When ScOs2Sb (Fm-3m) is calculated with r2SCAN, the density ρ is 14.01 g/cm³, the formation energy with respect to competing phases is 351 meV/atom, the energy of cohesion is 5.91 eV per atom and the total density of states (TDOS) at E_F is 0.01 per eV per atom.
We ran r2SCAN+rVV10 on the (101) face of BaAu2Ge (#122) (remark: perhaps lowered by a distortion) and found that its surface formation energy is 0.33 J m⁻².
We ran r2SCAN+rVV10 on Sr2PbTe3 (#71) and found that its net magnetic moment μ is 0.00 μB/atom.
When CuZnSiPSe2 (#122) is calculated with HSE06, the calculated VBM–CBM gap is 1.92 eV.
When BaMn3NiAs3 (P4/nmm) is calculated with r2SCAN, the net magnetic moment μ is 0.00 μB/atom.
When MgAu2S2 (#88) is calculated with r2SCAN+rVV10, the calculated VBM–CBM gap is 2.62 eV.
We ran r2SCAN on Hf2GeN4 (#62) and found that its heat of formation is -1.19 eV per atom.
We ran r2SCAN+rVV10 on As2TeS2 (R-3m) and found that its volume is 22.9 A^3/atom.
We ran r2SCAN on LiFe2NbO6 (Pbcn) and found that its elastic shear modulus is 58 GPa and its Young's modulus of elasticity is 154 GPa.
We ran r2SCAN on Co2CuGa4 (#123) and found that its volume is 13.2 A^3/atom.
When BiGa2O5 (#62) is calculated with PET-MAD, harmonic, on a structure that the potential relaxed and DFT didn't, the minimum optical mode frequency at Γ from a machine-learning force field (MLFF, imaginary modes negative) is 63 cm⁻¹, the ω_max(Γ) (MLIP, no LO-TO splitting) is 781 cm⁻¹, the lowest vibrational wavenumber among modes that double the unit cell (machine-learned force field, negative when imaginary) is 39 cm⁻¹, the frequency of the most unstable phonon mode with a machine-learned interatomic potential (negative, or 0 if all modes are stable) is 0 cm⁻¹, the upper limit of the phonon spectrum predicted by an ML potential is 781 cm⁻¹ and the ⟨ω_ph⟩ (ML potential) is 345 cm⁻¹.
When RbK2I2 (#129) is calculated with rev-vdW-DF2, the volume is 53.1 A^3/atom.
When CuIn2GeO6 (#15) is calculated with r2SCAN+rVV10, the volume is 12.2 A^3/atom.
We ran r2SCAN+U on CuNiCoFeO4 (#11) and found that its volume is 10.9 A^3/atom.
We ran PBEsol+DMFT at 600 K with a fixed double counting on Nb3CrSb8 (Pm) (double counting: fixed, bands: pbesol, kelvin: 600) and found that its minimum of the magnetic-ion character at the VBM and at the CBM (DMFT, 0 if gapless or if the gap is set by a wide band) is 0.00 %.
We ran r2SCAN on WC-type molybdenum mononitride (#187) and found that its density ρ is 9.06 g/cm³, its energy of cohesion is 5.62 eV per atom and its total density of states (TDOS) at E_F is 0.528 per eV per atom. As measured, MoN (hexagonal) has a density of 9.2 g/cm³ (298 K).
We ran r2SCAN+rVV10 on GaCrGeS5 (#31) and found that its density ρ is 3.37 g/cm³, its formation energy with respect to competing phases is 25 meV/atom and its energy of cohesion is 4.00 eV per atom.
We ran r2SCAN+rVV10 on BiSbTe3 (#11) and found that its net magnetic moment μ is 0.00 μB/atom.
When Zr2Te5 (#11) is calculated with r2SCAN+rVV10, the density ρ is 6.33 g/cm³, the formation energy with respect to competing phases is 7 meV/atom, the energy of cohesion is 4.42 eV per atom and the total density of states (TDOS) at E_F is 0.07 per eV per atom.
When Al2SiSe (#122) is calculated with HSE06, the calculated VBM–CBM gap is 1.78 eV.
We ran r2SCAN on CuGePSe (#160) and found that its density ρ is 5.02 g/cm³, its formation energy with respect to competing phases is 23 meV/atom, its energy of cohesion is 3.62 eV per atom and its total density of states (TDOS) at E_F is 0.12 per eV per atom.
When CoZn2In (Cmmm) is calculated with r2SCAN, the calculated VBM–CBM gap is 0.00 eV.
We ran r2SCAN+rVV10 on Ni3PdSb3 (#166) and found that its volume is 16.8 A^3/atom.
We ran r2SCAN on Na3Mn2P3 (P21/m) and found that its site magnetic moment (max.) is 3.65 μB, its magnetization is 0.00 T, its absolute spin polarisation at the Fermi level is 0.00 % and its energy of the lowest non-ferromagnetic order relative to the ferromagnetic state is -445 meV per magnetic atom.